Relaxed structures from a DFT study of Ti at the coherent interface of Cu(111) with two sheets of h-BN

They can include metastable forms and reference structures, such as a clean host or a free molecule. Learned potentials proposed many of the starting structures, and made any amorphous part.

A slab (B24Cu84N24Ti, net moment 3.8 μB), relaxed in r2SCAN+rVV10 with the first 36 atoms held:
133
Lattice="7.5523 4.3603 0 -7.5523 4.3603 0 0 0 31.69" pbc="T T F"
B -1.234 2.165 9.799
B 1.283 2.165 9.799
N -2.493 2.891 9.792
N 0.024 2.891 9.792
N 2.542 2.891 9.792
B -5.011 4.345 9.799
B -2.493 4.345 9.799
B 0.024 4.345 9.799
B 2.542 4.345 9.799
B 5.059 4.345 9.799
N -6.269 5.071 9.792
N -3.752 5.072 9.792
N -1.234 5.072 9.792
N 1.283 5.072 9.792
N 3.801 5.072 9.792
N 6.318 5.072 9.792
B -3.752 6.525 9.799
B -1.234 6.525 9.799
B 1.283 6.525 9.799
B 3.801 6.525 9.799
N -2.493 7.251 9.792
N 0.024 7.252 9.792
N 2.542 7.252 9.792
B 0.024 8.705 9.799
Cu -2.493 2.891 12.914
Cu 0.024 2.891 12.914
Cu 2.542 2.891 12.914
Cu -6.269 5.071 12.914
Cu -3.752 5.072 12.914
Cu -1.234 5.072 12.914
Cu 1.283 5.072 12.914
Cu 3.801 5.072 12.914
Cu 6.318 5.072 12.914
Cu -2.493 7.251 12.914
Cu 0.024 7.252 12.914
Cu 2.542 7.252 12.914
Ti 0.026 1.442 4.493
N -1.238 2.161 6.486
N 1.273 2.161 6.487
B -2.509 2.895 6.499
B 0.017 2.912 6.52
B 2.543 2.895 6.5
N -5.006 4.337 6.53
N -2.497 4.343 6.505
N 2.532 4.343 6.505
N 5.041 4.337 6.528
N 0.017 4.356 6.53
B -6.257 5.059 6.52
B -3.754 5.068 6.519
B -1.242 5.075 6.519
B 1.276 5.075 6.519
B 3.789 5.068 6.518
B 6.292 5.059 6.518
N -3.761 6.521 6.505
N -1.243 6.526 6.505
N 1.277 6.526 6.505
N 3.795 6.521 6.505
B -2.504 7.247 6.518
B 0.017 7.24 6.499
B 2.539 7.247 6.519
N 0.017 8.707 6.486
Cu -1.234 2.165 14.951
Cu 1.283 2.165 14.951
Cu -5.011 4.345 14.951
Cu -2.493 4.345 14.95
Cu 0.024 4.345 14.95
Cu 2.542 4.345 14.95
Cu 5.059 4.345 14.95
Cu -3.752 6.525 14.951
Cu -1.234 6.525 14.951
Cu 1.283 6.525 14.95
Cu 3.801 6.525 14.951
Cu 0.024 8.705 14.951
Cu -2.488 1.441 17.001
Cu 0.03 1.441 17.002
Cu -6.264 3.621 17.001
Cu -3.746 3.621 17.001
Cu -1.229 3.621 17.001
Cu 1.289 3.621 17.001
Cu 3.806 3.621 17.001
Cu -5.005 5.802 17.001
Cu -2.488 5.802 17.001
Cu 0.03 5.802 17.001
Cu 2.547 5.802 17.001
Cu -1.229 7.982 17.001
Cu -1.231 0.713 19.058
Cu -5.007 2.894 19.058
Cu -2.489 2.894 19.058
Cu 0.028 2.894 19.058
Cu 2.546 2.894 19.058
Cu -6.265 5.074 19.058
Cu -3.748 5.074 19.058
Cu -1.231 5.074 19.058
Cu 1.287 5.074 19.058
Cu 3.804 5.074 19.058
Cu -2.489 7.254 19.058
Cu 0.028 7.254 19.058
Cu -3.748 2.167 21.116
Cu -1.23 2.167 21.116
Cu 1.287 2.167 21.116
Cu -7.524 4.347 21.116
Cu -5.006 4.347 21.116
Cu -2.489 4.347 21.116
Cu 0.028 4.347 21.116
Cu 2.546 4.347 21.116
Cu 5.063 4.347 21.116
Cu -3.748 6.527 21.116
Cu -1.23 6.527 21.116
Cu 1.287 6.527 21.116
Cu -2.484 1.443 23.167
Cu 0.034 1.443 23.167
Cu -6.26 3.623 23.167
Cu -3.743 3.624 23.167
Cu -1.225 3.624 23.167
Cu 1.292 3.624 23.167
Cu 3.81 3.623 23.167
Cu -5.001 5.804 23.167
Cu -2.484 5.804 23.167
Cu 0.034 5.804 23.167
Cu 2.551 5.804 23.167
Cu -1.225 7.984 23.167
Cu -1.226 0.716 25.206
Cu -5.002 2.896 25.206
Cu -2.485 2.896 25.206
Cu 0.033 2.896 25.206
Cu 2.55 2.896 25.206
Cu -6.261 5.077 25.206
Cu -3.743 5.077 25.206
Cu -1.226 5.077 25.206
Cu 1.292 5.077 25.206
Cu 3.809 5.076 25.206
Cu -2.485 7.257 25.206
Cu 0.033 7.257 25.206
